Formula	Case	Theory	Remark	Forward activation barrier starting from the adsorbed reactant [eV]	Energy of the transition state relative to the isolated reactants [eV]	Transition-state energy relative to the adsorbed products [eV]	Overall activation barrier including product desorption (maximum energy increase from any state to a subsequent one) [eV]
amorphous SiO2 surface bearing 4.1 OH per square nanometre	etch step (*O)3Si(OH) + HF(g) + NH3(g) → (*O)2SiF(OH) + *OH + NH3(g) (HF breaking the Si-O back bond, with NH3 as the proton's relay), initial Si site coordination: 4 O at 1.59/1.61/1.64/1.65 Å, A_cell = 1.45 nm²	r2SCAN+rVV10	this method missed its lab check on barriers; one patch of a glass that a learned potential made; one site of one small amorphous model; the surface is metastable, as it has a lower form	0.82	-1.01	1.20	0.88